Simulation summary

According to harmonic transition-state theory on rev-vdW-DF2, I transfer from adsorbed SiIOH to the Mo/Si-terminated tetragonal MoSi₂(110) surface to give SiOH* and I* (remark: this method missed its lab check on barriers; the saddle has no imaginary mode on a rigid slab) has a log10 of the forward rate constant in s⁻¹ (200 °C) of 12.4, a log10 of the forward rate constant in s⁻¹ (300 °C) of 12.4, a log10 of the forward rate constant in s⁻¹ (400 °C) of 12.4 and a log10 of the backward rate constant in s⁻¹ (300 °C, per site at unit coverages) of 11.0.
At the harmonic transition-state theory on optB88-vdW//rev-vdW-DF2 level, the reaction Ru(cymene)(chd)* → Ru(cyclo[C(CH(CH2)(CH3))CHCHC(CH3)CHCH])(chd)* + H* on Ru(10-15) (chd: 1,3-cyclohexadiene, cymene: p-cymene) (remark: the same calculation in rev-vdW-DF2 missed its lab check on barriers; an adsorbate's ring lies on the surface, and has nearly left its metal) shows a log10 of the forward rate constant in s⁻¹ (200 °C) of 5.3, a log10 of the forward rate constant in s⁻¹ (300 °C) of 6.5, a log10 of the forward rate constant in s⁻¹ (400 °C) of 7.4 and a log10 of the backward rate constant in s⁻¹ (300 °C, per site at unit coverages) of 7.4.
According to harmonic transition-state theory on rev-vdW-DF2, the reaction TiCpCl3* → TiCl3* + (Cp)* on Al-terminated γ-TiAl(110) precovered with 3.7 CH3CH(CH2)CH3 per nm² (cell cross-section 1.37 nm^2) (remark: this method missed its lab check on clean surfaces' barriers; the surface itself rearranges; the layer rearranges into a higher form than its reference, and a lower one may exist; may include a further rebuilding of the surface; no saddle, and the path may rise further; may be too fast, as any rise to the separated fragments isn't counted) has a log10 of the forward rate constant in s⁻¹ (200 °C) of -5.3, a log10 of the forward rate constant in s⁻¹ (300 °C) of -2.3, a log10 of the forward rate constant in s⁻¹ (400 °C) of -0.2 and a log10 of the reaction probability per collision from the gas (300 °C, if the layer doesn't block it) of -15.4.
At the harmonic transition-state theory on rev-vdW-DF2 level, the reaction Ir(Me-amd)(CO)2* → Ir(CO)2* + Me-amd* on Ir(111) precovered with 5.6 CO per nm² (1.61 nm² cell, Me-amd: N,N'-dimethylacetamidinate) (remark: this method missed its lab check on clean surfaces' barriers; a lower path may have been missed; DFT didn't follow the whole path; may be too fast, as any rise to the separated fragments isn't counted) shows a log10 of the forward rate constant in s⁻¹ (200 °C) of 3.0, a log10 of the forward rate constant in s⁻¹ (300 °C) of 4.6, a log10 of the forward rate constant in s⁻¹ (400 °C) of 5.6 and a log10 of the reaction probability per collision from the gas (300 °C, if the layer doesn't block it) of 0.0.
At the harmonic transition-state theory on optB88-vdW//rev-vdW-DF2 level, H₂(ads) → 2 H(ads) on Mo(110) with 6.2 preadsorbed I atoms per nm² (cell cross-section 1.12 nm^2) (remark: the same calculation in rev-vdW-DF2 missed its lab check on clean surfaces' barriers) shows a log10 of the forward rate constant in s⁻¹ (200 °C) of 12.7, a log10 of the forward rate constant in s⁻¹ (300 °C) of 12.8, a log10 of the forward rate constant in s⁻¹ (400 °C) of 12.8, a log10 of the backward rate constant in s⁻¹ (300 °C, per site at unit coverages) of 5.0 and a log10 of the reaction probability per collision from the gas (300 °C, if the layer doesn't block it) of -1.1.
At the harmonic transition-state theory on RPBE//rev-vdW-DF2 level, the reaction CHCHCCHC* → CHCHCCC* + H* on Co/Si-terminated CoSi2(110) shows a log10 of the forward rate constant in s⁻¹ (200 °C) of 1.9, a log10 of the forward rate constant in s⁻¹ (300 °C) of 3.9, a log10 of the forward rate constant in s⁻¹ (400 °C) of 5.3 and a log10 of the backward rate constant in s⁻¹ (300 °C, per site at unit coverages) of 7.5.
According to harmonic transition-state theory on RPBE//rev-vdW-DF2, the reaction AlH2Cl* → AlHCl* + H* on Al/Cu-terminated η2-CuAl(001) (axes b < c < a) has a log10 of the forward rate constant in s⁻¹ (200 °C) of 5.5, a log10 of the forward rate constant in s⁻¹ (300 °C) of 6.9, a log10 of the forward rate constant in s⁻¹ (400 °C) of 7.8, a log10 of the backward rate constant in s⁻¹ (300 °C, per site at unit coverages) of 7.5 and a log10 of the reaction probability per collision from the gas (300 °C) of 0.0.
According to harmonic transition-state theory on optB88-vdW//rev-vdW-DF2, H transfer from adsorbed CH₃CH(CH₃)N to the Ni/Si-terminated NiSi(010) surface (unit cell with b < a < c) to give CH₃C(CH₃)N* and H* (remark: the same calculation in rev-vdW-DF2 missed its lab check on barriers) has a log10 of the forward rate constant in s⁻¹ (200 °C) of 3.6, a log10 of the forward rate constant in s⁻¹ (300 °C) of 5.2, a log10 of the forward rate constant in s⁻¹ (400 °C) of 6.4 and a log10 of the backward rate constant in s⁻¹ (300 °C, per site at unit coverages) of 4.9.
According to harmonic transition-state theory on RPBE//rev-vdW-DF2, N₂O* dissociation to N₂* and O* on the Rh(111) surface with 1.9 preadsorbed EtCp ligands per nm² (cell cross-section 1.57 nm^2) (remark: no saddle was found on the path; the reactant is unbound in this method, so this means little) has a log10 of the forward rate constant in s⁻¹ (200 °C) of 13.0, a log10 of the forward rate constant in s⁻¹ (300 °C) of 13.1 and a log10 of the forward rate constant in s⁻¹ (400 °C) of 13.1.
According to harmonic transition-state theory on rev-vdW-DF2, the reaction Ni(tmeda)* → Ni(CH3N(CH3)CH2CHN(CH3)CH3)* + H* on Al-terminated NiAl(100) (tmeda: tetramethylethylenediamine) (remark: this method missed its lab check on barriers; the barrier may be too low, as DFT didn't follow the whole path) has a log10 of the forward rate constant in s⁻¹ (200 °C) of 3.3, a log10 of the forward rate constant in s⁻¹ (300 °C) of 5.1, a log10 of the forward rate constant in s⁻¹ (400 °C) of 6.4 and a log10 of the backward rate constant in s⁻¹ (300 °C, per site at unit coverages) of 0.0.
According to harmonic transition-state theory on optB88-vdW//rev-vdW-DF2, the elementary step RuF₅* → RuF₄* + F* on RuSi(110) (CsCl structure, Ru/Si termination) precovered with 14.4 Si nm⁻² (cell cross-section 0.97 nm^2) (remark: the same calculation in rev-vdW-DF2 missed its lab check on clean surfaces' barriers; an adsorbed state may be short-lived; it may split as it lands; no saddle was found on the path; may be too fast, as any rise to the separated fragments isn't counted; further bonds break past the saddle) has a log10 of the forward rate constant in s⁻¹ (200 °C) of 13.0, a log10 of the forward rate constant in s⁻¹ (300 °C) of 13.1 and a log10 of the forward rate constant in s⁻¹ (400 °C) of 13.1.
According to harmonic transition-state theory on rev-vdW-DF2, the reaction Hf(HN(CH3)2)Cp(NH)* → HfCp(NH)* + HN(CH3)2* on Hf/N-terminated HfN(100) (remark: this method missed its lab check on barriers) has a log10 of the forward rate constant in s⁻¹ (200 °C) of 11.0, a log10 of the forward rate constant in s⁻¹ (300 °C) of 11.3, a log10 of the forward rate constant in s⁻¹ (400 °C) of 11.5 and a log10 of the backward rate constant in s⁻¹ (300 °C, per site at unit coverages) of 5.0.